Simulation summary

We ran PBEsol on monoclinic Cu4Sn2Te5S in Cm and found that its volume is 24.9 Å³/atom.

We ran PET-OMat-S (machine-learned potential) on Zr4Ni5Pt3Sn4 in P-43m and found that its volume is 16.8 Å³/atom.

We ran GFN1-xTB (tight binding) on orthorhombic TaNi3Si5 in Imm2 (remark: doubtful: it relaxed to a cell whose proportions differ from the given one's by over 8%) and found that its volume is 15.3 Å³/atom.

When Ta3NbW2C3 in P3m1 (P3m1 order with 0% unlike pairs) is calculated with PBEsol, the volume is 13.2 Å³/atom.

When BaSrCaFeO6 in P42/mmc is calculated with PBEsol, the volume is 13.2 Å³/atom.

We ran PET-OMat-S (machine-learned potential) on Cd4Zn2S3Te3 in Cm (-0.5% biaxial strain in the (001) plane) and found that its volume is 28.5 Å³/atom.

When orthorhombic SrNbNO2 in Ima2 is calculated with HSE06, the volume is 13.3 Å³/atom.

When rhombohedral CoPd2PtSe6 in R-3 is calculated with r2SCAN, the volume is 19.5 Å³/atom.

When hexagonal ScIrAl in P-62m is calculated with PET-OMat-S (machine-learned potential) (remark: doubtful: it relaxed to a cell whose proportions differ from the given one's by over 8%), the volume is 17.3 Å³/atom.

When PdAuIn2 in P-3m1 is calculated with LDA, the volume is 20.2 Å³/atom.

When tetragonal Cu2CoCl4 in I-42m is calculated with PBEsol, the volume is 20.3 Å³/atom.

We ran r2SCAN on tetragonal Fe5Co2Ni in I4/mmm (-1% isotropic strain within the (001) plane) and found that its volume is 11.4 Å³/atom.

When TaPtTe5 in Cmcm (-3% biaxial strain in the (010) plane) is calculated with r2SCAN+D3(BJ), the volume is 26.8 Å³/atom.

We ran MACE-MPA-0 (machine-learned potential) on cubic RuAl2 in Fm-3m and found that its volume is 16.9 Å³/atom.

When HfIr5Al4 in P4/mmm is calculated with PET-OMat-S (machine-learned potential), the volume is 14.4 Å³/atom.

We ran PBEsol on monoclinic K2CP2 in C2/m and found that its volume is 27.9 Å³/atom.

We ran r2SCAN on tetragonal distrontium stannate in P42/ncm ([001] axis strained uniaxially by +0.5%) and found that its volume is 15.0 Å³/atom.

When Bi2CN2O2 in P-3m1 is calculated with LDA, the volume is 15.4 Å³/atom.

When rhombohedral BaPb2Nb2O8 in R3m is calculated with SevenNet-l3i5+D3(BJ) (machine-learned potential), the volume is 17.2 Å³/atom.

We ran r2SCAN on tetragonal V3Ru2 in P4/mmm (+1% isotropic strain within the (110) plane) and found that its volume is 13.4 Å³/atom.

When tetragonal Mn2FeCoC4 in I-4 is calculated with HSE06 (remark: doubtful), the volume is 10.3 Å³/atom.

When rhombohedral In2Al3P5 in R3m is calculated with PBEsol, the volume is 22.4 Å³/atom.

When triclinic Ca2Sb3AsP2 in P1 is calculated with PBEsol, the volume is 25.6 Å³/atom.

When Y5Cu4Ga in P4/mmm (-2.4% uniaxial strain along [001]) is calculated with r2SCAN, the volume is 20.9 Å³/atom.

We ran r2SCAN on pyrite-type SiN2 (+1.2% isotropic strain within the (001) plane) and found that its volume is 7.4 Å³/atom.

We ran PBEsol on tetragonal SrMg6Al2 in P4/mmm (-0.75% isotropic strain within the (001) plane) and found that its volume is 23.8 Å³/atom.

When MgTi3Ru4 in R-3m (+2% biaxial strain in the (0001) plane) is calculated with r2SCAN, the volume is 14.7 Å³/atom.

When GaSb in Pa-3 (+0.8% biaxial strain in the (111) plane) is calculated with PET-OMAD-S (machine-learned potential), the volume is 26.3 Å³/atom.

We ran r2SCAN on triclinic Cu2CdTiSeS3 in P1 and found that its volume is 20.9 Å³/atom.

When Bi12HfO20 in I23 is calculated with HSE06, the volume is 16.4 Å³/atom.

When monoclinic Sn2Hg3Se2Te3 in C2/m is calculated with PBEsol, the volume is 26.7 Å³/atom.

We ran PET-OMat-S (machine-learned potential) on Zn2SSe in I-42d and found that its volume is 21.8 Å³/atom.